First-principles data

Q: What does DFT (PBEsol) give for Mn substituting for Si at the Σ9 (221)[1-10] symmetric tilt grain boundary in fluorite CoSi2 (0.79 solute atoms per nm²) (remark: the functionals differ on the solute's moment)?
A: The manganese solute magnetic moment is 0.96 Bohr magnetons.